formula, space group, case, functional, result
monoclinic Pb₃ZrTi₂O₉, Pm, uniaxial strain ε = -0.5% along [010], hybrid DFT (HSE06), computed bandgap energy 3.3 eV
tetragonal Zr₃BC₂, I4/mmm, P = 16 GPa, DFT-PBE, N(E) within ~0.2 eV of EF 0.267 states/eV per atom
trigonal RbAu₃Se₂, P3̄m1, uniaxial strain ε = +1.5% along [0001], GW (G0W0@PBE), computed smallest direct gap 2.608 eV
monoclinic Sc₃GaP₄, Cm, -, DFT-PBEsol, "mass per unit volume 2.836 g/cc; ⟨dNN⟩ 2.455 Å; lattice parameter along the a axis 13.62 Å; lattice parameter b 4.001 Å; lattice constant c 7.158 Å; ∠(a, c) of the conventional cell 99.51 degrees"
orthorhombic In₂Ga₂SeTe₃, Fmm2, P = 3 GPa, DFT-PBE, distance from Ga to its farthest first-shell neighbor 2.669 Å; volume change -10.25 %
tetragonal BaZrO₂Se, P4/mmm, P = 2.5 GPa, DFT (r2SCAN), mean atomic volume 19 Å^3/atom
tetragonal NiCu₂, I4/mmm, -, LAK, average vF 5.346 10⁵ m/s
orthorhombic SnGeO₄, Cmmm, -, DFT-PBEsol, lattice parameter along the a axis 6.451 Å; lattice parameter b 6.562 Å; lattice constant c 3.058 Å; mass per unit volume 6.551 g/cc; ⟨dNN⟩ 1.929 Å
SnGe, F-43m, -, GFN1-xTB (tight binding), G_Hill 22.96 GPa; Hill-averaged Young's modulus 61.63 GPa; C11 86.55 GPa; C12 54.32 GPa; C44 29.11 GPa
monoclinic In₂HfSiO₇, Cm, at the lattice parameters of In₂GeSiO₇, DFT-PBEsol, ⟨dNN⟩ 1.809 Å; mean distance d_avg of the 4 nearest atoms from the Hf site 1.935 Å
trigonal Li₂MnN₂, P3̄m1, uniaxial strain ε = +1.5% along [11̄00], PET-OMat-S (machine-learned potential), mean atomic volume 9 Å^3/atom
half-Heusler ScNiBi, F4̄3m, (001) plane strained biaxially by -1.6%, GW (G0W0@PBE), computed bandgap energy 0.4 eV
monoclinic GaAl₂N₃, Cm, (001) plane strained biaxially by +1%, DFT-PBE, distance from Al to its farthest first-shell neighbor 1.934 Å; perpendicular strain ε⊥ along the (001) normal -0.680 %
hexagonal MoN, P6₃/mmc, under +5.4% shear between [11̄00] and [0001], LAK, N(E) within ~0.2 eV of EF 0.367 states/eV per atom
TaMoS3Se, P3m1, -, optB88-vdW, E_f -1.0 eV/atom
trigonal Ca₃SrNb₂O₉, P3̄m1, -, BLYP, me* 0.79 m₀